Crystal & Symmetry & Theory & Remark & Energy of formation [eV per atom] \\
\hline
Mo$_4$S$_3$Te$_5$ & No. 8 & LDA & doubtful: it includes the strain energy of another functional's geometry & -0.54 \\
CsRb$_2$CrF$_6$ (cesium rubidium chromium fluoride) & No. 225 & HSE06 & - & -2.96 \\
Ba-Sr-Ca compound BaSr$_2$Ca$_3$ & No. 123 & PBEsol & - & 0.03 \\
Zn-Ir-Sn compound ZnIr$_2$Sn$_2$ & No. 164 & PET-MAD-S 1.6 (machine-learned potential) & - & -0.24 \\